First-principles data

| crystal | space group | system | theory | remark | result |
|---|---|---|---|---|---|
| Ge(100)-(2×1) with the dangling bond of every dimer atom saturated by one H | - | O atom (in HO3Ru; bonded to Ru, and to Ge of the surface) of reacted RuO4 (split into GeHO3Ru (with GeH from the slab, on Ge) and O (on Ge)), coverage 0.78 per nm² | r2SCAN ΔSCF on r2SCAN+rVV10 geometries | not checked against measurements; other products may be lower; less sure, as electrons probably drifted into a level that the hole pulls down | chemical shift ΔEb of the oxygen 1s binding energy relative to oxygen bonded to ruthenium in RuO₄ vapour -5.39 eV; final-state term of ΔBE(O 1s) vs. gas-phase RuO₄ (reference O bonded to Ru) -2.51 eV |
| orthorhombic Hf0.5Zr0.5O2(100) on amorphous SiO2 | - | O atom (bonded to 1 Si at 1.59 Å and 1 Hf at 2.03 Å with an angle of 100°; 4.5 Å from the defect's centre; 0.8 Å into the amorphous SiO2 from the interface) at an O vacancy (charge 0; 0.4 Å into the orthorhombic Hf0.5Zr0.5O2 from the interface) in a stack | PBEsol ΔSCF on HSE06 geometries | atoms' shifts narrowly missed their lab check; one small model of the interface; the alloy is an ordered stand-in; includes this model's interface dipole | ΔEB(O 1s) relative to the mean defect-free o-Hf₀.₅Zr₀.₅O₂ line -0.31 eV; initial-state part of the O 1s shift relative to the mean line inside the orthorhombic Hf₀.₅Zr₀.₅O₂ without the defect -1.09 eV; final-state term of ΔEB(O 1s) relative to the mean EB inside defect-free orthorhombic Hf₀.₅Zr₀.₅O₂ 0.78 eV |
| amorphous oxide of Ga and Zn in the atomic ratio 1:1 | - | O atom (neighbours Ga at 1.87 Å (which has 3 O), Zn at 1.91 Å (4 O), Zn at 1.96 Å (4 O); 2.74 Å from the defect) at an O vacancy holding one H (charge -1; as H on metal; the missing O was bonded to 2 Ga and 1 Zn; nearest metals Zn at 1.7 Å, Ga at 1.7 Å, Ga at 2.1 Å, Zn at 3.4 Å and Ga at 3.5 Å) | r2SCAN ΔSCF | not checked against measurements; a learned potential made the glass; metals trap two of the electrons; without the cell's charged background, about 0.2 eV higher per unit of positive charge | core-electron binding energy shift ΔCEBE of O 1s from the O mean in the defect-free film -0.82 eV |
| amorphous In-Ga-Zn oxide (In:Ga:Zn = 1:3:2) | - | O atom (neighbours Ga at 1.91 Å (which has 5 O), Ga at 1.92 Å (4 O), Zn at 1.97 Å (4 O), Ga at 2.28 Å (5 O); 3.67 Å from the defect) at interstitial H (charge -1; as H on metal; nearest metals Ga at 1.8 Å, Zn at 1.8 Å, Zn at 2.8 Å, In at 2.9 Å and Ga at 3.1 Å) | r2SCAN ΔSCF | not checked against measurements; a learned potential made the glass; usually not the lowest form at this charge; without the cell's charged background, about 0.2 eV higher per unit of positive charge | core-electron binding energy shift ΔCEBE of O 1s from the O mean in the defect-free film -0.59 eV |
| metal-insulator-metal stack (monoclinic HfO₂(001), Ti₃AlC(001) electrodes) | - | O atom (bonded to 1 Al at 1.82 Å and 2 Hf at 2.06 to 2.10 Å; bonded to the added Al; 1.8 Å into the monoclinic HfO2(001) from the electrode's outer plane) at Al on Ti's site (in the electrode's outer plane) in a stack | LAK ΔSCF on r2SCAN geometries | atoms' shifts narrowly missed their lab check; one small model of the interface; the stack's own moments are left out; the shift's zero is unsure by a few tenths of an eV | O 1s core-level shift relative to the mean binding energy 3 to 5.5 Å from the metal in defect-free monoclinic HfO₂(001) -0.73 eV |
| hexagonal La₂O₃ with a bare (0001) surface | - | O atom (in C5H7O2; bonded to C, and to 2 La of the surface) of reacted acetylacetone (enol) (split into C5H7O2 (on La) and H (on O)), coverage 0.83 per nm² | HSE06 ΔSCF on r2SCAN+rVV10 geometries | not checked against measurements; other products may be lower; a little less sure, as it converged slowly | O 1s core-electron binding energy (CEBE) shift referenced to O attached to C in an isolated Hacac molecule -1.07 eV |
| SiO₂/GaN system (polar GaN orientations) | - | O atom (bonded to 1 Si at 1.60 Å and 1 Ga at 1.82 Å with an angle of 126°; 2.5 Å from the defect's centre; 0.9 Å into the amorphous SiO2 from the interface at the Ga face (0001) of GaN) at a Ga dangling bond (backed by three N) with added OH (charge 0; 0.4 Å into the amorphous SiO2 from the interface at the Ga face (0001) of GaN) in a stack | r2SCAN ΔSCF on HSE06 geometries | atoms' shifts narrowly missed their lab check; one small model of the interface | O 1s chemical shift relative to the same atom in the absence of the defect -0.53 eV |
| amorphous In-Ga oxide (In:Ga = 1:1) | - | O atom (neighbours Ga at 1.88 Å (which has 4 O), Ga at 1.91 Å (4 O), In at 2.18 Å (5 O), In at 2.26 Å (5 O)), defect-free, quenched sample 8 | r2SCAN ΔSCF | not checked against measurements; a learned potential made the glass | core-electron binding energy shift ΔCEBE of O 1s from the O mean in the defect-free film 0.93 eV |
| baddeleyite-type hafnium oxide | - | Te_{O} defect, charge +2, on the O site with 3 Hf at 2.04 to 2.14 Å, atom: O with 3 Hf at 2.09 to 2.26 Å and 1 Te at 2.21 Å, 2.2 Å from the defect | PBEsol ΔSCF on r2SCAN geometries | such values missed their lab check | ΔEB(O 1s) relative to the same site in the perfect lattice 0.67 eV; O 1s core-level shift with respect to the site-averaged pristine bulk value 0.43 eV |
| amorphous oxide of Ga and Zn in the atomic ratio 1:2 | - | O atom (of a hydroxyl; neighbours Ga at 1.90 Å (which has 4 O), Ga at 2.24 Å (5 O), Zn at 2.28 Å (4 O); H at 0.979 Å; 0.98 Å from the defect) at interstitial H (charge +1; as a hydroxyl; nearest metals Ga at 2.4 Å, Zn at 2.5 Å, Zn at 2.5 Å, Zn at 2.7 Å and Zn at 2.7 Å) | LAK ΔSCF on r2SCAN geometries | a learned potential made the glass; includes a lasting rearrangement of the glass; without the cell's charged background, about 0.2 eV higher per unit of positive charge | core-electron binding energy shift ΔCEBE of O 1s from the O mean in the defect-free film 1.50 eV |
| a-ZrO₂ on a-Al₂O₃ | - | O atom (bonded to 3 Zr at 2.05 to 2.11 Å; 2.3 Å from the defect's centre; 1.6 Å into the amorphous ZrO2 from the interface) at an O vacancy (charge -1; spin moment 1 μB; 1.9 Å into the amorphous ZrO2 from the interface) in a stack | r2SCAN ΔSCF on HSE06 geometries | atoms' shifts narrowly missed their lab check; one small model of the interface; the mean of any spin-split line | O 1s chemical shift relative to the same atom in the absence of the defect -0.33 eV |
| orthorhombic Hf₀.₅Zr₀.₅O₂ sandwiched between W(001) electrodes with 6.0 additional O atoms/nm² | - | O atom (bonded to 2 Zr at 2.13 to 2.23 Å and 2 Hf at 2.16 to 2.23 Å; 2.8 Å from the defect's centre; 4.1 Å into the orthorhombic Hf0.5Zr0.5O2 from the electrode's outer plane that the polarization points towards) at interstitial F (2.5 Å into the orthorhombic Hf0.5Zr0.5O2 from the electrode's outer plane that the polarization points towards) in a stack | r2SCAN ΔSCF | atoms' shifts narrowly missed their lab check; one small model of the interface; the stack has a lower, rebuilt form; includes a wider rearrangement of the stack; the shift's zero is unsure by a few tenths of an eV | chemical shift of the O 1s line relative to its mean in defect-free orthorhombic Hf₀.₅Zr₀.₅O₂ 3 to 5.5 Å from the metal 0.24 eV |
| hydroxylated anatase TiO₂(001) surface (4.7 terminal OH/nm²) | - | O atom (in C8H19O3Ti; bonded to H and Ti, and to Ti of the surface; donating an H bond to O) of the adsorbed product of the step O-Ti(OtBu)3* + H2O → O-Ti(OH)(OtBu)2* + tBuOH (earlier: Ti(OtBu)4 binds at O-H and loses OtBu as tBuOH), coverage 0.78 per nm² | HSE06 ΔSCF on r2SCAN+rVV10 geometries | not checked against measurements; the real surface's full reconstruction is left out; the product may have lower forms | O 1s binding energy shift relative to O bonded to 2 H in gas-phase H₂O -2.90 eV |
| a-Al₂O₃ on a-InGaZnO₄ | - | O atom (bonded to 3 Al at 1.73 to 1.90 Å; 4.3 Å from the defect's centre; 2.1 Å into the amorphous Al2O3 from the interface) at an O vacancy with 2 N in place of 2 O beside it (charge 0; 0.6 Å into the amorphous InGaZnO4 from the interface) in a stack | PBEsol ΔSCF on HSE06 geometries | atoms' shifts narrowly missed their lab check; one small model of the interface; includes a wider rearrangement of the stack | O 1s chemical shift relative to the same atom in the absence of the defect 0.05 eV; O 1s initial-state shift referenced to the same atom without the defect 0.16 eV; O 1s ΔBE, final-state part (with defect minus without, same atom) -0.11 eV |
| a-HfO₂ on a-Al₂O₃ | - | O atom (bonded to 1 Al at 1.74 Å and 2 Hf at 1.99 to 2.76 Å; 3.2 Å from the defect's centre; 1.3 Å into the amorphous Al2O3 from the interface) at an O vacancy (charge -2; 0.5 Å into the amorphous Al2O3 from the interface) in a stack | r2SCAN ΔSCF on HSE06 geometries | atoms' shifts narrowly missed their lab check; one small model of the interface | core-level shift (CLS) of O 1s from its mean binding energy inside the pristine (defect-free) amorphous Al₂O₃ -1.14 eV |
| amorphous oxide of Ga and Zn in the atomic ratio 1:5 | - | O atom (of a hydroxyl; neighbours Zn at 2.00 Å (which has 4 O), Zn at 2.00 Å (4 O), Zn at 2.20 Å (3 O); H at 0.994 Å; 0.99 Å from the defect) at interstitial H (charge -1; as a hydroxyl; nearest metals Zn at 2.3 Å, Zn at 2.3 Å, Zn at 2.4 Å, Zn at 2.6 Å and Zn at 2.9 Å) | r2SCAN ΔSCF | a learned potential made the glass; it may ionize in a larger cell; metals trap two of the electrons, and in HSE06 such forms are almost never as stable as charge +1; includes a lasting rearrangement of the glass; without the cell's charged background, about 0.2 eV higher per unit of positive charge | core-electron binding energy shift ΔCEBE of O 1s from the O mean in the defect-free film 1.05 eV |
| amorphous In-Ga-Zn-O (In:Ga:Zn = 1:4:1) | - | O atom (neighbours Ga at 1.88 Å (which has 4 O), Ga at 1.95 Å (5 O), Ga at 1.95 Å (4 O); 3.85 Å from the defect) at an O vacancy (charge 0; the missing O was bonded to 2 Ga and 1 Zn; nearest metals Ga at 1.5 Å, Ga at 1.6 Å, Zn at 2.7 Å, Ga at 3.0 Å and Ga at 3.5 Å) | r2SCAN ΔSCF | not checked against measurements; a learned potential made the glass | core-electron binding energy shift ΔCEBE of O 1s from the O mean in the defect-free film 0.83 eV |
| amorphous In-Ga-Zn-O (In:Ga:Zn = 3:1:2) | - | O atom (of a hydroxyl; neighbours Zn at 2.08 Å (which has 5 O), In at 2.16 Å (6 O); H at 0.976 Å; 0.98 Å from the defect) at interstitial H (charge +1; as a hydroxyl; nearest metals In at 2.4 Å, In at 2.4 Å, Ga at 2.4 Å, Zn at 2.6 Å and Zn at 3.2 Å) | LAK ΔSCF on r2SCAN geometries | a learned potential made the glass; without the cell's charged background, about 0.2 eV higher per unit of positive charge | core-electron binding energy shift ΔCEBE of O 1s from the O mean in the defect-free film 1.15 eV |
| In₂O₃ with an amorphous structure | - | O atom (of a hydroxyl; neighbours In at 2.20 Å (which has 5 O), In at 2.27 Å (4 O), In at 2.27 Å (6 O); H at 1.028 Å; 1.03 Å from the defect) at interstitial H (charge -1; as a hydroxyl; nearest metals In at 2.5 Å, In at 2.6 Å, In at 2.8 Å, In at 2.9 Å and In at 3.3 Å) | HSE06 ΔSCF on r2SCAN geometries | a learned potential made the glass; it may ionize in a larger cell; metals trap two of the electrons, and in HSE06 such forms are almost never as stable as charge +1; without the cell's charged background, about 0.2 eV higher per unit of positive charge | core-electron binding energy shift ΔCEBE of O 1s from the O mean in the defect-free film 0.78 eV |
| amorphous InGaZnO₄ cooled from the melt at 3 K/ps | - | O atom (neighbours Zn at 1.96 Å (which has 4 O), In at 2.10 Å (6 O), Zn at 2.14 Å (4 O), In at 2.20 Å (5 O)), defect-free, quenched sample 6 | HSE06 ΔSCF on r2SCAN geometries | not checked against measurements; a learned potential made the glass | core-electron binding energy shift ΔCEBE of O 1s from the O mean in the defect-free film -0.59 eV |
| Si(100)-(2×1), with one Cl on each dimer atom | - | O atom (in C13H17HfO; bonded to C and Hf) of reacted Hf(MeCp)2Me(OMe) (split into C13H17ClHfO (with Cl from the slab, with no bond to the surface) and CH3 (on Si)), coverage 0.42 per nm² | HSE06 ΔSCF on r2SCAN+rVV10 geometries | not checked against measurements; other products may be lower | core-level O 1s binding-energy shift (relative to O bonded to C and Hf in gaseous Hf(MeCp)2Me(OMe)) -0.42 eV |
| Ga₂O₃ with an amorphous structure | - | O atom (neighbours Ga at 1.87 Å (which has 4 O), Ga at 1.90 Å (5 O), Ga at 1.96 Å (4 O); 2.37 Å from the defect) at interstitial H (charge -1; as H on metal; nearest metals Ga at 1.7 Å, Ga at 1.9 Å, Ga at 2.8 Å, Ga at 3.2 Å and Ga at 3.3 Å) | LAK ΔSCF on r2SCAN geometries | not checked against measurements; a learned potential made the glass; usually not the lowest form at this charge; without the cell's charged background, about 0.2 eV higher per unit of positive charge | core-electron binding energy shift ΔCEBE of O 1s from the O mean in the defect-free film -0.94 eV |
| monoclinic zirconia | P2₁/c, #14 | (v_{O}–Ti_{Zr}) defect complex, charge +2, on the O site with 3 Zr at 2.05 to 2.16 Å, atom: O with 1 Ti at 1.91 Å and 3 Zr at 2.17 to 2.33 Å, 1.9 Å from the defect | r2SCAN ΔSCF | such values missed their lab check | ΔEB(O 1s) relative to the same site in the perfect lattice 0.65 eV; O 1s core-level shift with respect to the site-averaged pristine bulk value 0.87 eV; initial-state contribution to the O 1s core-level shift relative to the same site in the perfect crystal 0.78 eV; core-hole screening component of the oxygen 1s XPS chemical shift vs. the same crystallographic site in the defect-free crystal -0.13 eV |
| adsorbate-free (111) surface of CoSi₂ with Si/Co/Si as its top three atomic layers | - | O atom (in O3Ru; bonded to Ru, and to Si and Co of the surface) of reacted RuO4 (split into O3Ru (on Co and Si) and O (on Co and Si)), coverage 0.91 per nm² | PBEsol ΔSCF on r2SCAN+rVV10 geometries | not checked against measurements; other products may be lower | O 1s BE shift (after adding the work function of the surface without adsorbates, reference: O attached to Ru in RuO₄ vapor) -3.56 eV |
| amorphous In-Ga-Zn-O (In:Ga:Zn = 2:1:3) | - | O atom (neighbours Zn at 1.98 Å (which has 4 O), Zn at 2.00 Å (5 O), Zn at 2.08 Å (4 O), In at 2.18 Å (5 O); 2.71 Å from the defect) at an O vacancy (charge +2; the missing O was bonded to 2 In and 1 Zn; nearest metals Zn at 2.3 Å, In at 2.3 Å, In at 2.8 Å, In at 3.1 Å and In at 3.2 Å) | r2SCAN ΔSCF | not checked against measurements; a learned potential made the glass; without the cell's charged background, about 0.2 eV higher per unit of positive charge | core-electron binding energy shift ΔCEBE of O 1s from the O mean in the defect-free film -0.18 eV |
| amorphous oxide of In and Zn in the atomic ratio 1:3 | - | O atom (neighbours Zn at 1.97 Å (which has 4 O), Zn at 1.98 Å (3 O), Zn at 2.07 Å (4 O), In at 2.31 Å (5 O); 2.62 Å from the defect) at an O vacancy holding one H (charge +1; as H on metal; the missing O was bonded to 2 In and 2 Zn; nearest metals Zn at 1.9 Å, Zn at 2.2 Å, In at 2.4 Å, In at 2.4 Å and Zn at 3.1 Å) | HSE06 ΔSCF on r2SCAN geometries | not checked against measurements; a learned potential made the glass; without the cell's charged background, about 0.2 eV higher per unit of positive charge | core-electron binding energy shift ΔCEBE of O 1s from the O mean in the defect-free film 0.48 eV |
| amorphous In-Ga-Zn-O (In:Ga:Zn = 3:1:1) | - | O atom (of a hydroxyl; neighbours In at 2.12 Å (which has 6 O), In at 2.28 Å (5 O); H at 0.984 Å; 0.98 Å from the defect) at interstitial H (charge -1; as a hydroxyl; nearest metals Ga at 2.4 Å, In at 2.5 Å, In at 2.6 Å, Ga at 2.9 Å and In at 3.1 Å) | LAK ΔSCF on r2SCAN geometries | a learned potential made the glass; it may ionize in a larger cell; metals trap two of the electrons, and in HSE06 such forms are almost never as stable as charge +1; includes a lasting rearrangement of the glass; without the cell's charged background, about 0.2 eV higher per unit of positive charge | core-electron binding energy shift ΔCEBE of O 1s from the O mean in the defect-free film 0.30 eV |
| amorphous In-Ga-Zn-O (In:Ga:Zn = 2:3:1) | - | O atom (neighbours Ga at 1.83 Å (which has 4 O), Zn at 1.96 Å (4 O), In at 2.13 Å (6 O); 2.18 Å from the defect) at an O vacancy holding one H (charge +1; as H on metal; the missing O was bonded to 1 In, 2 Ga and 1 Zn; nearest metals Ga at 2.0 Å, Zn at 2.1 Å, In at 2.3 Å, Ga at 2.4 Å and Ga at 3.4 Å) | HSE06 ΔSCF on r2SCAN geometries | not checked against measurements; a learned potential made the glass; includes a lasting rearrangement of the glass; without the cell's charged background, about 0.2 eV higher per unit of positive charge | core-electron binding energy shift ΔCEBE of O 1s from the O mean in the defect-free film -0.31 eV |
| amorphous oxide of In and Zn in the atomic ratio 5:1 | - | O atom (of a hydroxyl; neighbours In at 2.05 Å (which has 4 O), In at 2.18 Å (6 O); H at 0.978 Å; 0.98 Å from the defect) at interstitial H (charge -1; as a hydroxyl; nearest metals In at 2.7 Å, In at 2.7 Å, In at 2.9 Å, In at 3.3 Å and In at 3.3 Å) | LAK ΔSCF on r2SCAN geometries | a learned potential made the glass; metals trap two of the electrons, and in HSE06 such forms are almost never as stable as charge +1; includes a lasting rearrangement of the glass; without the cell's charged background, about 0.2 eV higher per unit of positive charge | core-electron binding energy shift ΔCEBE of O 1s from the O mean in the defect-free film 1.70 eV |
| amorphous In-Ga-Zn-O (In:Ga:Zn = 3:2:1) | - | O atom (neighbours Zn at 1.94 Å (which has 4 O), Zn at 1.95 Å (4 O), In at 2.15 Å (4 O), In at 2.46 Å (6 O); 2.62 Å from the defect) at an O vacancy holding one H (charge -1; as H on metal; the missing O was bonded to 1 In, 1 Ga and 1 Zn; nearest metals Zn at 1.9 Å, Ga at 1.9 Å, In at 2.2 Å, Ga at 3.2 Å and In at 3.7 Å) | LAK ΔSCF on r2SCAN geometries | not checked against measurements; a learned potential made the glass; metals trap two of the electrons, and in HSE06 such forms are almost never as stable as charge +1; without the cell's charged background, about 0.2 eV higher per unit of positive charge | core-electron binding energy shift ΔCEBE of O 1s from the O mean in the defect-free film -0.90 eV |
| monoclinic HfO2(001) on amorphous SiO2 | - | O atom (bonded to 4 Hf at 2.07 to 2.35 Å; 2.6 Å from the defect's centre; 2.4 Å into the monoclinic HfO2 from the interface) at an O vacancy (charge +2; 3.5 Å into the monoclinic HfO2 from the interface) in a stack | PBEsol ΔSCF on HSE06 geometries | atoms' shifts narrowly missed their lab check; one small model of the interface; atoms move off their sites; the defect has rebonded away from its first site | EB(O 1s) − mean EB(O 1s, interior of defect-free monoclinic HfO₂) 1.11 eV; O 1s core-level shift in the initial-state approximation, referenced to the average over interior sites of defect-free m-HfO₂ 1.05 eV; core-hole screening contribution to the O 1s binding energy shift, referenced to the average over interior sites of defect-free m-HfO₂ 0.06 eV |
| rhombohedral lanthanum aluminate | R3̄c, #167 | Sb_{Al} defect, charge +2, atom: O with 1 Al at 1.93 Å, 1 Sb at 1.95 Å and 4 La at 2.54 to 3.04 Å, 1.9 Å from the defect | HSE06 ΔSCF on r2SCAN geometries | such values missed their lab check | EB(O 1s) − EB(O 1s, perfect crystal) 1.21 eV |